DFT results

## thermal ALD of Mo on Mo(110) from MoI4, then N2H4, doses: 10 Pa for 2 s then 100 Pa for 10 s, with 5 s purges
a mean-field microkinetic model on rev-vdW-DF2 (worse than guessing on published processes) results
remark: this model missed its lab check; saturation is unsure, as dense layers rebuild the surface; no growth of Mo, with solid MoN favoured; that may be false, as this functional puts deposition too far uphill; not yet steady
net Mo growth per cycle (100 °C): 0.00 atoms/nm²